formula	system	method	remark	log10 uptake-rate ratio, Ru(0001) over SiOCH, at 250 °C (lower bound)	log10 uptake-rate ratio, Ru(0001) over SiOCH, at 350 °C (lower bound)	maximum log10 ratio of uptake rates, Ru(0001) over SiOCH, at 250 °C (upper bound)	maximum log10 ratio of uptake rates, Ru(0001) over SiOCH, at 350 °C (upper bound)
clean Ru(0001) vs. methylated amorphous SiO2 as a proxy for SiOCH, with Si-CH3 and OH densities of 2.8 and 1.4 nm⁻²	initial uptake of tricarbonyl(trimethylenemethane)ruthenium after the inhibitor 1-hexyne (100 Pa; a full layer wherever it stays), p_precursor = 10 Pa	transition-state theory on rev-vdW-DF2//r²SCAN+rVV10 (no better than guessing on published processes)	this method missed its lab check on sticking probabilities; first steps on ideal surfaces, not a film's selectivity; one patch of a glass that a learned potential made; the limits are for a further step that takes 1 s or no time; the slab may have a lower form; this approach missed its lab check on selectivity; uptake on Ru(0001) may be too low; uptake on SiOCH may be too low	-71.4	-60.0	-69.0	-55.9